Al-doped rutile TiO2 with 2 Al replacing Ti and 1 O vacancy per 8 formula units, lowest arrangement found, (101) film strained 50% of the way to the lattice of RuO2, space group P1, the ideal rutile cell's axes, single domain at 0 K and fixed strain
functional: DFT (PBEsol)
remark: the same calculation in r2SCAN+rVV10 missed its lab check; undoped rutile TiO2 comes out much too soft
permittivity between fields of ±1 MV/cm (normal to the film): 65.9
polarization induced by 1 MV/cm (normal to the film, in the stiffer sense): 5.52 μC/cm²
energy density stored at 1 MV/cm (normal to the film, in the stiffer sense): 2.68 J/cm³